Crystal & Symmetry & Case & Functional & Remark & Result \\
\hline
SiI3 adsorbed on Co/Si-terminated CoSi(100) precovered with 7.7 O per nm² & - & 1.17 nm² cell & RPBE//rev-vdW-DF2 & the same calculation in rev-vdW-DF2 missed its lab check on clean surfaces; the surface itself rearranges; the layer rearranges into a lower form than its reference; an adsorbed state may be short-lived; the layer has a lower arrangement that the search missed & adsorption energy relative to that on the clean surface (positive = destabilized) 0.44 eV \\
Pt on W(110) in pseudomorphic registry & - & - & RPBE & the same calculation in r2SCAN+rVV10 missed its lab check on wetting & layer 1 addition energy per atom, relative to the equilibrium bulk metal (negative: wets) -1.07 eV; ΔE$_{f}$ (ML 2) per atom vs. unstrained bulk metal 0.01 eV; ΔE$_{f}$ (ML 3) per atom vs. unstrained bulk metal 0.19 eV; change in surface energy on adding the first monolayer, relative to the bulk metal -2.38 J/m^2; adsorption energy per atom of the first monolayer, free-atom reference (positive = exothermic) 5.90 eV; energy per atom for the first ML to go subsurface, under the outermost substrate layer 1.04 eV \\
amorphous Si$_{2}$N$_{2}$O surface terminated with 1.7 NH$_{2}$, 3.4 OH and 3.4 NH groups per nm² & - & reaction AsH3 → AsH2* + H* (with the H going to the surface's N or O, opening one of the surface's Si-N bonds), surface cell area 1.18 nm², p = 10 Pa & transition-state theory on HSE06-D3(BJ)//r2SCAN+rVV10 & r2SCAN+rVV10 missed its lab check on sticking probabilities; its edge-sharing tetrahedra may be unusually reactive; one patch of a glass that a learned potential made; the product can fall back, so it assumes a further step that takes 1 s; the slab has a lower form & log10 of the net rate per site in s⁻¹ at 150 °C, ignoring competing reactions -17.0; log10 of the net rate per site in s⁻¹ at 250 °C, ignoring competing reactions -13.5; log10 of the net rate per site in s⁻¹ at 350 °C, ignoring competing reactions -11.4; log10 of the net rate per site in s⁻¹ at 450 °C, ignoring competing reactions -11.0 \\
the aqueous cleavage of the Si-F bond of Si(SiH3)3-F (a cluster model of silicon after a halogen's etch) by OH⁻ & - & 6 further explicit waters, etchant at 1 mol/L, associative path & LC-ωPBE-D3(BJ)/SMD//B3LYP-D4 & this method missed its lab check; in ωB97M-V/SMD it lies below a neighboring minimum, so is no barrier from that side & free energy of TS1 (Si–O formation with H transfer) relative to the isolated reactants at 25 °C 8.1 kJ mol⁻¹ \\
Al & #225 & Pd replacing Al at the peak of the γ-surface path for a 1/6[11-2] displacement on (111) & DFT-r2SCAN & not checked against measurements & E$_{seg}$ at the site nearest the fault plane, negative for binding -0.001 eV; segregation energy at the lowest-energy site near the fault (negative = bound) -0.035 eV; change in fault energy per 1% of sites, estimated for a dilute random solid solution 1.0 mJ/m² \\
YF$_{3}$ bulk & Pnma & etch reaction YF3(s) + NH3(g) → YF3(NH3)(g) & r2SCAN+rVV10 & - & ΔE$_{overall}$ per atom removed 3.45 eV \\
an isolated pair of neutral Si and Zr atoms & - & lowest electronic state found, head-on collision, by centre-of-mass energy & scalar-relativistic ωB97M-V & not checked against measurements & minimum internuclear distance at a collision energy of 1 eV 1.790 Å; minimum internuclear distance at a collision energy of 3 eV 1.701 Å; minimum internuclear distance at a collision energy of 10 eV 1.520 Å; minimum internuclear distance at a collision energy of 30 eV 1.295 Å; minimum internuclear distance at a collision energy of 100 eV 1.022 Å; minimum internuclear distance at a collision energy of 300 eV 0.755 Å \\
Ti(CH3)(NH3)Cp2 adsorbed on N/Ti-terminated TiN(100) & - & - & rev-vdW-DF2 & - & net Bader charge of the adsorbate 0.03 e; ΔΦ upon adsorption (1 adsorbate per 1.34 nm²) -0.28 eV; highest unscaled harmonic adsorbate frequency ω$_{max}$ 3446 1/cm \\
reaction MoH(Cp)* → MoH* + (Cp)* on Mo(110) & - & - & RPBE//rev-vdW-DF2 & this method puts whole depositions too far uphill & ΔE of reaction with adsorbates at infinite separation 0.10 eV \\
α-quartz SiO2 & P3221 & Mg on Si's site next to N on O's site, charge +2, spin 1/2, about C1 symmetry, nucleus: Mg with 4 O at 1.82 to 2.14 Å, part of the defect, 2.88 Å from the atom with the most spin & DFT-HSE06 & the isotropic part lacks core polarization & A$_{iso}$(²⁵Mg) -2.73 MHz; axial component b of the ²⁵Mg hyperfine tensor (A$_{∥}$ = A$_{iso}$ + 2b) -0.31 MHz \\
amorphous HfO2 with 6.7 OH per nm² & - & reaction O-H* + Ru(EtCp)2 → O-Ru(EtCp)* + EtCpH (Ru(EtCp)2 = bis(ethylcyclopentadienyl)ruthenium) at a full inhibitor layer of trimethoxy(propyl)silane (bound by Si(nPr)(OMe)3 + H* → SiC5H13O2* + CH4O; 2.5 per nm²), less one molecule per cell,, 1.19 nm² cell, gas at 10 Pa & transition-state theory on r2SCAN+rVV10 & not checked against measurements; a surface atom is drawn up, over an unknown barrier; an unconfirmed saddle; one patch of a glass that a learned potential made; with estimated vibrations & Arrhenius activation energy of the reaction from the adsorbed state at 250 °C 3.23 eV; log10 of the prefactor of the reaction from the adsorbed state in s⁻¹ at 250 °C 12.5; log10 of the surface reaction rate constant relative to the adsorbed state, k in s⁻¹, T = 250 °C -18.7; base-10 logarithm of the reverse rate coefficient in s⁻¹ at 250 °C 7.7; lg of the reactive collision probability at the surface at 250 °C -30.4 \\
gas-phase ion-pair formation e⁻ + ZnCl(hmds) → Zn(hmds)⁺ + Cl⁻ + e⁻ & - & hmds: bis(trimethylsilyl)amido & B2GP-PLYP-D3(BJ)//ωB97X-D3(BJ) & not checked against measurements & 0 K thermochemical threshold energy 8.40 eV \\
antipolar orthorhombic (Pbca) Hf$_{0.5}$Zr$_{0.5}$O$_{2}$ doped with 6.25 cat.% Al, charge-compensated by oxygen vacancies on 1.56% of the O sites & - & on a (001) polar-phase template at -2% epitaxial strain, in its own energetically favored orientation, one Hf$_{15}$Zr$_{15}$Al$_{2}$O$_{63}$ quasirandom configuration & r2SCAN+rVV10 & not checked against measurements & ΔE relative to the polar Pca2_1 film -25.9 meV per formula unit \\
an extra Mg atom in hydrogenated amorphous silicon carbonitride (SiCN:H) with 39% H & - & mean over cells' lowest sites & DFT-r2SCAN & not checked against measurements; the glass is a bond-switching model & (2+/0) level relative to the valence band maximum 1.18 eV \\
(11-23)[1-100] symmetric tilt grain boundary in hcp Zr & - & - & DFT-PBEsol & the same calculation in r2SCAN missed its lab check; a lower structure may exist; may depend on the cell's size; the boundary is a wide layer & E$_{GB}$ 0.680 J/m^2 \\
amorphous InGaZnO$_{4}$ with a low mass density of 5.53 g cm⁻³ & - & O atom (bonded to 2 In and 2 Zn; 3.99 Å from the defect) at interstitial H (charge -1; as a hydroxyl; nearest metals Ga at 2.4 Å, In at 2.6 Å, In at 2.7 Å, Ga at 2.7 Å and Ga at 2.9 Å) & HSE06 on r2SCAN geometries & such values missed their lab check; a learned potential made the glass; metals trap two of the electrons, and in HSE06 such forms are almost never as stable as charge +1; the sign means little, as η is near 1 & oxygen-17 quadrupolar coupling C_Q 0.98 MHz \\
(Zn, O)-codoped GaN in the layered hexagonal structure (buckling fixed at zero, 8.33% cation and 8.33% anion substitution, respectively) & - & no applied stress, one SQS realization with cell contents Ga$_{44}$Zn$_{4}$N$_{44}$O$_{4}$ & DFT-PBEsol & not checked against measurements & cell parameter a 3.313 Å; lattice constant c 4.722 Å \\
Ru & #225 & Cd_Ru at the (111) intrinsic stacking fault & r2SCAN (VASP) & not checked against measurements; the reference site may not be converged & E$_{seg}$ at the site nearest the fault plane, negative for binding 0.738 eV; segregation energy at the lowest-energy site near the fault (negative = bound) -0.099 eV \\
the gas-phase ligand exchange MoCl4 + SiH2I2 → MoCl3I + SiH2ClI & - & - & ωB97X-D3(BJ) & - & molar reaction entropy Δ$_{r}$S at T = 298 K and p = 1 bar 13.8 J/(mol K); zero-point vibrational energy contribution to the heat of reaction 0.9 kJ mol⁻¹ \\
Sc-doped, O-deficient tetragonal HfO$_{2}$ (P42/nmc) with Sc on 12.5% of cation sites and compensating vacancies on 3.12% of O sites & - & on a (111) polar-phase template at 0% epitaxial strain, in its own energetically favored orientation, one Hf$_{28}$Sc$_{4}$O$_{62}$ quasirandom configuration & r2SCAN+rVV10 & not checked against measurements; the tetragonal cell is distorted, and is tetragonal only on average & one third of the trace of the optical dielectric tensor 4.68 \\
polar orthorhombic (Pca21) Hf0.5Zr0.5O2 with Sc on 6.25% of the cation sites and compensating vacancies on 1.56% of the O sites & - & (001) film at -3% biaxial strain, one quasi-random Hf15Zr15Sc2O63 cell, uniform polarization reversal with oxygen crossing the cation planes, through Pbcm & DFT (LDA) & the same calculation in r2SCAN+rVV10 missed its lab check; real films switch at far lower fields & homogeneous-switching coercive field from the path's steepest slope, forward 20.1 MV/cm; homogeneous-switching coercive field from the path's steepest slope, backward 19.8 MV/cm \\
initially bare Si(100), with buckled dimers (p(2×2)), then modified (added Cl: 6.8 per nm²) & - & recoil ejection of Cl from the surface, kick along the outward normal to the Cl atom, which has 1 Cl-Si bond to the surface and is outermost, 1.18 nm² cell at 0 K & DFT-r2SCAN & Bader's method divides the host's own bonds unreliably & pre-recoil average Bader net charge of the silicon atoms bonded to it 0.67 e \\
the reaction Si3H8* + Cl* → SiH3SiH2SiH2* + HCl* on Si-terminated Mo3Si(110) & - & - & harmonic transition-state theory on RPBE//rev-vdW-DF2 & an adsorbate has partly split & log10 of the reverse rate coefficient in s⁻¹ per surface site at 300 °C, for unit coverages of the reacting species 7.5 \\
Cu$_{2}$O(100) with 5.6 bridging OH per 100 Å² (model for the native oxide on copper) & - & pyridine adsorbed, simulation cell cross-section 1.43 nm² & transition-state theory on r2SCAN+rVV10 & not checked against measurements & Arrhenius desorption activation energy of the intact molecule at 250 °C 0.66 eV; log10(A$_{des}$ / s⁻¹) for molecular desorption at 250 °C 16.2; base-10 logarithm of the rate constant for desorption of the intact molecule in s⁻¹ at 150 °C 8.3; base-10 logarithm of the rate constant for desorption of the intact molecule in s⁻¹ at 250 °C 9.9; base-10 logarithm of the rate constant for desorption of the intact molecule in s⁻¹ at 350 °C 10.9; base-10 logarithm of the rate constant for desorption of the intact molecule in s⁻¹ at 450 °C 11.6 \\